DFT results

MgSe (magnesium selenide) in P4222, No. 93 by DD-RSH-CAM with spin-orbit coupling -> calculated energy by which the lowest direct gap exceeds the band gap with the DD-RSH-CAM functional 0.01 eV
MgAl2Se4 in R-3m, No. 166 by DD-RSH-CAM with spin-orbit coupling -> calculated energy by which the lowest direct gap exceeds the band gap with the DD-RSH-CAM functional 0.00 eV